Computed values

## BiKP2S6 in P21, (1 0 -2) facet
r²SCAN+rVV10 results
E_surf: 0.32 J/m^2

## La8Ge5Te in I-4, (112) surface
r2SCAN results
E_surf: 0.90 J/m^2

## BaYCuS3 in Cmcm, (130) surface
r2SCAN results
E_surf: 0.50 J/m^2

## WSm2N4 in Fddd, (0 0 1) facet
r2SCAN results
E_surf: 1.23 J/m^2

## Cu4Te3S in Pmn21, (012) surface
r²SCAN+rVV10 results
E_surf: 0.48 J/m^2

## Ru2Mg3 in P4132, (1 0 0) facet
r2SCAN results
E_surf: 1.51 J/m^2

## InTi3O in Cmcm, (1 3 1) facet
r2SCAN results
E_surf: 1.73 J/m^2

## Mn4Y8Ba5O21 in I4/m, (1 1 0) facet
r2SCAN results
E_surf: 1.06 J/m^2

## Cu2MnSn in Fm-3m, (100) surface
r2SCAN results
E_surf: 0.92 J/m^2

## Hf2N in P42/mnm, (2 1 0) facet
r2SCAN results
E_surf: 2.18 J/m^2

## Ni5Fe4 in I4/mmm, (0 0 1) facet
r2SCAN results
E_surf: 2.40 J/m^2

## RbHSeO3 in P-1, (1 0 -1) facet
r2SCAN results
E_surf: 0.16 J/m^2

## Cu2Ga2Te3S in C2, (210) surface
r²SCAN+rVV10 results
E_surf: 0.55 J/m^2

## CuTi3O in Cmcm, (1 3 1) facet
r2SCAN results
E_surf: 2.08 J/m^2

## BiPdCa in Pnma, (2 1 0) facet
r2SCAN results
E_surf: 0.74 J/m^2

## C22H4O2F8 in P-1, (0 1 -2) facet
r²SCAN+rVV10 results
E_surf: 0.15 J/m^2